Calculated properties

PBEsol on HSE06 geometries predicts that an Al–H defect pair (Al_Hf–H_i) in ferroelectric orthorhombic HfO2 (charge -1, spin 1/2, about C1 symmetry, nucleus: H with 1 O at 0.98 Å and 1 Hf at 2.38 Å, part of the defect, 2.74 Å from the atom with the most spin) (remark: this charge is never the stable one; the electron may be partly the host's own) has a ¹H isotropic hyperfine coupling constant of 17.8 MHz, an axial component b of the ¹H hyperfine tensor (with A∥ = a + 2b) of 1.42 MHz and a net spin within the atom's Voronoi cell of 0.010 electrons.
DD-PBE0 on HSE06 geometries predicts that a vacancy of O next to interstitial H in ZrSiO4 in I41/amd (charge -2, spin 1/2, about C1 symmetry, nucleus: H with 2 Zr at 1.87 to 2.02 Å, 1 Si at 2.01 Å and 1 O at 2.12 Å, part of the defect, 1.87 Å from the atom with the most spin) has a ¹H isotropic hyperfine coupling constant of -12.9 MHz, an axial component b of the ¹H hyperfine tensor (with A∥ = a + 2b) of -6.07 MHz and a net spin within the atom's Voronoi cell of 0.114 electrons.
DD-PBE0 on HSE06 geometries predicts that Li on Ga's site next to interstitial H in wurtzite GaN in P63mc (charge 0, spin 1/2, about Cs symmetry, nucleus: H with 1 N at 1.01 Å and 1 Li at 1.90 Å, part of the defect, 2.82 Å from the atom with the most spin) has a ¹H isotropic hyperfine coupling constant of 0.39 MHz, an axial component b of the ¹H hyperfine tensor (with A∥ = a + 2b) of 2.99 MHz and a net spin within the atom's Voronoi cell of 0.002 electrons.
DD-PBE0 on HSE06 geometries predicts that an Al–H defect pair (Al_Zr–H_i) in HfZrO4 in Pc (polar orthorhombic phase, Hf and Zr in alternate (001) planes, charge -1, spin 1/2, about C1 symmetry, nucleus: H with 1 O at 0.98 Å and 1 Hf at 2.40 Å, part of the defect, 2.73 Å from the atom with the most spin) (remark: this charge is never the stable one) has a ¹H isotropic hyperfine coupling constant of 17.7 MHz, an axial component b of the ¹H hyperfine tensor (with A∥ = a + 2b) of 2.00 MHz and a net spin within the atom's Voronoi cell of 0.009 electrons.